Computed values

r2SCAN+rVV10 predicts that an isolated slab with 6 metal-atom layers built from bulk P42/nmc ZrO₂ in the (101) orientation (indexed on a 3.6 × 3.6 × 5.2 Å cell, 1×2 cell, bare, doped with 1 Si for Zr per 91 Å² cell, dopants in the second cation layer) (remark: not checked against measurements) has a solution energy (taking up α-cristobalite and giving off monoclinic ZrO2) of 0.610 eV per Si and a change on doping in the vacuum-level step (face near the dopants minus far face) of 0.08 eV. one-shot HSE06 on r2SCAN+rVV10 orbitals and geometries predicts that an unsupported 6-cation-layer Hf₀.₅Zr₀.₅O₂ (001) slab cleaved from the antipolar Pbca phase (indexed on a 10.0 × 5.2 × 5.1 Å cell, Hf and Zr in alternate planes, bare, doped with 1 Si for Hf per 53 Å² cell, dopants in the outermost cation layer) (remark: not checked against measurements) has a solution energy (taking up α-cristobalite and giving off monoclinic HfO2) of -0.335 eV per Si. r2SCAN on r2SCAN+rVV10 geometries gives a freestanding rutile-type TiO₂ (P42/mnm) nanosheet with (110) faces and a thickness of 6 cation layers (2×1 cell, bare, doped with 1 Si for Ti per 38 Å² cell, dopants in the outermost cation layer) (remark: not checked against measurements) a solution energy (taking up α-cristobalite and giving off rutile TiO2) of 1.077 eV per Si and a change on doping in the vacuum-level step (face near the dopants minus far face) of 0.10 eV. PBEsol on r2SCAN+rVV10 geometries predicts that a free-standing (100) film of 6 cation layers cut from β (C2/m) Ga2O3 (indexed on a 12.2 × 3.0 × 5.8 Å cell, 2×1 cell, bare, doped with 1 Si for Ga and 1 N for O per 35 Å² cell, dopants in the outermost cation layer) (remark: not checked against measurements) has a solution energy (taking up α-cristobalite and NH3 and giving off β-Ga2O3 and H2O) of 2.072 eV per Si and a change on doping in the vacuum-level step (face near the dopants minus far face) of 0.55 eV.